Simulation summary

2H-MoSe2, Mn(i) center, at the chemical-potential limit giving the lowest formation energy, Δμ(Mn) = -0.85 eV (elemental reference)
functional: r2SCAN+rVV10 with HSE06 band edges
remark: a lower state may be missing; the defect may not keep this charge in a larger cell; not checked against measurements
formation energy with Fermi level at valence band top (charge -2): 5.74 eV

Co replacing Si at the (113) twin boundary in C54-phase TiSi2, 1 solute atom per 0.72 nm², axes chosen with a < b < c
functional: RPBE
remark: not checked against measurements
segregation energy from a substitutional site in bulk TiSi2 (negative if bound) (most stable site): -2.41 eV

first transition state in the aqueous cleavage of the Si-Ge bond of Si(OH)-Ge at a corner of a ten-atom cage cut from silicon and capped with H, as on a (111) face, with Si elsewhere (a cluster model of SiGe) by HF, 3 further explicit waters, etchant at 1 mol/L, associative path; at this point: Si-F forms and 2 H transfers
functional: B3LYP-D4/C-PCM
Si-Ge distance (bond to the leaving group): 2.411 Å
magnitude of the imaginary frequency: 401 cm-1
Si-F distance (forming bond): 1.936 Å
angle between the forming bond and the bond to the leaving group: 87 degrees

H3PO4-promoted Si–N hydrolysis of SiH(NH2)2-NHSiH3 (H-rich nitride/polysilazane cluster model) in water, extra explicit waters: 3, etchant: 1 M, mechanism: associative
functional: ωB97M-V/C-PCM//B3LYP-D4
remark: this method missed its lab check; probably overstates the barrier, as another protonated group would leave first; another of the molecules may react from a side branch more easily; ωB97M-V's Si-N barriers are far below those from measured etch rates
Gibbs energy barrier at 25 °C (largest rise from the reactants or any minimum reached first): 64.7 kJ/mol
log10 of the Eyring rate per bond in s⁻¹ (25 °C, 1 mol/L of etchant): 1.5

OsAl (Pm-3m), Fe migration by the vacancy mechanism, on Al's site, paired with a vacancy of Al
functional: RPBE on r2SCAN geometries
remark: not checked against measurements; activation energies built on it missed their lab check
migration barrier (in all three dimensions): 4.11 eV
top of the highest hop in which the guest moves (above the lowest guest-vacancy pair): 4.39 eV

hexagonal La2O3, Fe(La) center, charge +2, spin 7/2, about Cs symmetry, nucleus: La with 7 O at 2.33 to 2.71 Å, 5.87 Å from the atom with the most spin, mean of 2 alike
functional: HSE06
remark: hardly checked against measurements for such a metal; the isotropic part lacks core polarization
isotropic ¹³⁹La hyperfine coupling a: 1.38 MHz
axial ¹³⁹La hyperfine coupling b (A∥ = a + 2b): 3.67 MHz

clean (100) surface of TiN, Cl atom (in Cl3Ti; bonded to Ti, and to Ti of the surface; one of 3 alike) of the adsorbed product of the step TiCl4 → TiCl3* + Cl*, adsorbate coverage of 0.86 per nm²
functional: RPBE ΔSCF on r2SCAN+rVV10 geometries
remark: not checked against measurements; not fully relaxed in its magnetic state; the product may have lower forms
core-level Cl 2p3/2 binding-energy shift (relative to Cl bonded to Ti in gaseous TiCl4, after adding the adsorbate-free surface's work function): -3.99 eV

Pca2₁ HfO2 with Ca on 6.25% and W on 6.25% of the cation sites, zero external stress, single Hf28Ca2W2O64 SQS cell, lowest-lying free (unconstrained) switching path found, 32-f.u. cell
functional: r2SCAN+rVV10
volume per cation site (at the transition state): 33.54 Å³
calculated band gap (at the transition state): 3.04 eV

Ge–Ge bond cleavage by water in the Ge cluster model GeH2(GeH3)-GeH3 in the aqueous phase, 2 additional explicit water molecules, pure water, direct pathway without an adduct
functional: ωB97M-V/SMD//B3LYP-D4
remark: this method missed its lab check; the change with temperature is unreliable; ωB97M-V's barriers for Ge and SiGe are far above those from measured etch rates
Gibbs energy barrier at 80 °C (largest rise from the reactants or any minimum reached first): 184.1 kJ/mol
log10 of the Eyring rate per bond in s⁻¹ (80 °C, in pure water): -14.4
Gibbs energy barrier at 160 °C (largest rise from the reactants or any minimum reached first): 196.8 kJ/mol
log10 of the Eyring rate per bond in s⁻¹ (160 °C, in pure water): -10.8

amorphous In-Zn-O with In:Zn = 1:3, O atom (of a hydroxyl; neighbours Zn at 2.04 Å (which has 4 O), Zn at 2.14 Å (5 O), In at 2.21 Å (6 O); H at 1.015 Å; 1.01 Å from the defect) at interstitial H (charge -1; as a hydroxyl; nearest metals Zn at 2.3 Å, Zn at 2.5 Å, Zn at 2.7 Å, In at 2.7 Å and In at 2.7 Å)
functional: LAK on r2SCAN geometries
remark: such values missed their lab check; a learned potential made the glass; it may ionize in a larger cell; metals trap two of the electrons, and in HSE06 such forms are almost never as stable as charge +1
quadrupole coupling C_Q of ¹⁷O: -3.19 MHz
field-gradient asymmetry η: 0.39

bond scission of adsorbed CH3CH(CH3)OH that gives CH3CH(CH3)O* and H* on cobalt (0001)
functional: RPBE//rev-vdW-DF2
activation barrier from the adsorbed reactant: 0.96 eV
energy of the transition state relative to the gas-phase reactant: 1.04 eV

amorphous phase of Hf2Si2O5N2, reaction Hf-N + HCl → Hf-Cl + H-N of one molecule with one Hf-N bond, attack on Hf bonded to 3 O and 2 N, at one 2.12 Å bond chosen for a low-energy TS, the leaving N linked to 1 Si and 2 Hf with angles of 99° and 135° to that bond
functional: r2SCAN on r2SCAN+rVV10 geometries
remark: barely checked against measurements; a learned potential made the glass; probably about 0.2 eV too low, to judge by coupled cluster on molecules; the search is unsure in glasses with a metal; the attacked bond doesn't fully break
transition-state energy (relative to the free gas and the empty glass): 1.05 eV
activation barrier (from the molecule's lowest state beside the bond): 0.43 eV

amorphous In-Ga-O with In:Ga = 1:5, O atom (neighbours Ga at 1.87 Å (which has 4 O), Ga at 1.93 Å (4 O), Ga at 2.01 Å (4 O); 1.69 Å from the defect) at an O vacancy (charge +2; the missing O was bonded to 3 Ga; nearest metals Ga at 1.7 Å, Ga at 2.1 Å, Ga at 2.2 Å, Ga at 2.4 Å and Ga at 3.2 Å), 1 eV broadening, energies calibrated against the measured ZnO peak
functional: LAK with a full core hole on r2SCAN geometries
remark: not checked against measurements; a learned potential made the glass
peak cross-section of the O K-edge absorption (1st of 3 peaks): 1.56 Mb
peak cross-section of the O K-edge absorption (2nd of 3 peaks): 0.72 Mb
peak cross-section of the O K-edge absorption (3rd of 3 peaks): 0.46 Mb

H-terminated diamond(100)-(2×1), one H per dimer atom, etch step (*C)2(*CH)CH + H2O(g) → (*C)2(*CH)C(OH) + H2(g) (H2O replacing H), supercell cross-section 1.01 nm²
functional: HSE06-D3(BJ)//r2SCAN+rVV10 with a ωB97M-V cluster correction
remark: not checked against measurements
adsorption energy before reaction (negative if bound): -0.10 eV
reaction energy (from the separated reactants to the separated products): 0.87 eV
reaction energy (from the separated reactants to the adsorbed products, before desorption): 0.81 eV
desorption energy of the gaseous product: 0.07 eV

amorphous In-Ga oxide (In:Ga = 1:1), O atom (bonded to 1 In and 2 Ga; 2.57 Å from the defect) at an O vacancy holding one H (charge -1; as H on metal; the missing O was bonded to 2 In and 2 Ga; nearest metals Ga at 1.9 Å, In at 2.1 Å, In at 2.2 Å, Ga at 2.3 Å and Ga at 3.6 Å)
functional: r2SCAN
remark: not checked against measurements; a learned potential made the glass; metals trap two of the electrons, and in HSE06 such forms are almost never as stable as charge +1; without the cell's charged background, about 0.2 eV higher per unit of positive charge; with the core hole its sign may differ
initial-state O 1s binding-energy shift (relative to its element's mean in the defect-free film): -0.24 eV
initial-state O 1s binding-energy shift (relative to the same atom without the defect): -0.35 eV

Zn cluster of 4 atoms on the hydroxylated α-Al2O3(0001) surface, with 15.3 bridging OH per nm², unreacted adsorbed state
functional: HSE06+D3(BJ)//r2SCAN+rVV10
remark: the same calculation in r2SCAN+rVV10 missed its lab check; the flat form isn't level
energy of the heaped or upright form less the flat-lying form: -0.42 eV

an adlayer of OH on Rh(100), 1.16 nm² cell
functional: r2SCAN+rVV10//rev-vdW-DF2
mean formation energy per adsorbate (0.9 per nm², against H2O(g) and H2(g)): -0.45 eV
mean formation energy per adsorbate (3.4 per nm², against H2O(g) and H2(g)): -0.70 eV
mean formation energy per adsorbate (6.9 per nm², against H2O(g) and H2(g)): -0.69 eV
mean formation energy per adsorbate (10.3 per nm², against H2O(g) and H2(g)): -0.47 eV
mean formation energy per adsorbate (12.0 per nm², against H2O(g) and H2(g)): -0.39 eV
mean formation energy per adsorbate (13.8 per nm², against H2O(g) and H2(g)): -0.33 eV

c-In2O3, W(In)-Va(In) associate, charge +1, spin 1/2, on the In site with 6 O at a mean 2.18 Å and the In site with 6 O at a mean 2.19 Å, about C1 symmetry, nucleus: In with 6 O at 2.10 to 2.27 Å, 2.22 Å from the atom with the most spin
functional: HSE06
remark: this charge is never the stable one; the isotropic part lacks core polarization
isotropic ¹¹⁵In hyperfine coupling a: -73.0 MHz
axial ¹¹⁵In hyperfine coupling b (A∥ = a + 2b): -2.57 MHz

alpha-GeTe (R3m), interstitial Al, with the pure elements as reservoirs
functional: HSE06
remark: a lower state may be missing; not checked against measurements
formation energy with Fermi level at valence band top (charge +3): 0.83 eV
formation energy with Fermi level at valence band top (charge +1): 1.11 eV

C-type Sc2O3, Fe(Sc) center, at the 8a Wyckoff position, CN = 6 (O), d_avg = 2.12 Å, growth conditions most favourable for incorporation, Δμ(Fe) = -2.59 eV, Δμ(Sc) = -8.01 eV, zero = pure element
functional: r2SCAN with HSE06 band edges
remark: not checked against measurements
formation energy with Fermi level at valence band top (charge +2): -2.24 eV
formation energy with Fermi level at valence band top (charge +1): -1.01 eV
formation energy with Fermi level at valence band top (charge 0): 0.41 eV
formation energy with Fermi level at valence band top (charge -1): 4.05 eV
formation energy with Fermi level in mid gap: 0.41 eV

zircon (ZrSiO4), Pb(Zr) center
functional: r2SCAN
unpaired electrons (charge 0): 0.0
unpaired electrons (charge -1): 1
unpaired electrons (charge -2): 0.0
local moment on the Pb atom (charge -1, in its PAW sphere): 0.38 μB

breaking of the germanium–germanium bond in GeH(OH)2-GeH3 (a molecular model of germanium) by the HF2⁻ anion with the NH4⁺ cation in water, associative route in 1 M pre-associated etchant with 3 extra explicit solvent waters
functional: LC-ωPBE-D3(BJ)/SMD//B3LYP-D4
remark: this method missed its lab check
Gibbs energy of the reactant complex relative to the separated reactants (25 °C): 22.0 kJ/mol
Gibbs energy of the first transition state relative to the separated reactants (Ge-F forms, 25 °C): 46.1 kJ/mol
Gibbs energy of the first intermediate relative to the separated reactants (adduct, 25 °C): 43.1 kJ/mol
Gibbs energy of the second transition state relative to the separated reactants (Ge-Ge breaks, 25 °C): 152.2 kJ/mol
Gibbs energy of the second intermediate relative to the separated reactants (with the bond broken and a new group on the center, 25 °C): 141.4 kJ/mol
Gibbs energy of the third transition state relative to the separated reactants (H transfer, 25 °C): 135.9 kJ/mol

InAs, Mo(In) center, +1 charge state with 2 unpaired e⁻, excluding scattering by free carriers
functional: r2SCAN + T-matrix and Boltzmann transport
remark: this method missed its lab check on dopants that give free carriers; the defect's scattering is probably a little low; leaves out scattering by the defect's spin or reorientation; the host's gap nearly or wholly closes in this functional
threshold defect concentration (lowering the lattice thermal conductivity at 300 K by 10%): 3.1e+19 cm⁻³
threshold defect concentration (lowering the lattice thermal conductivity at 300 K by 50%): 5.4e+20 cm⁻³

the transition state of the gas-phase protolysis Rh(C2H4)2Cp + HBr → Rh(C2H4)2Br + CpH, singlet path
functional: ωB97X-D3(BJ)
H-C distance (forming bond): 1.23 Å
H-C Mayer bond order (forming bond): 0.61